DFT results

| formula | space group | method | result |
|---|---|---|---|
| C₈H₁₃NO₃S | P2₁ | r2SCAN+rVV10 | C44 8.3 GPa; C55 7.4 GPa; C66 12.9 GPa; C15 0.4 GPa; C25 -0.6 GPa; C35 -1.4 GPa |
| InSbF4 | P21/c | r2SCAN+rVV10 | C11 33.4 GPa; C12 18.4 GPa; C13 18.0 GPa; C22 42.2 GPa; C23 7.9 GPa; C33 18.5 GPa |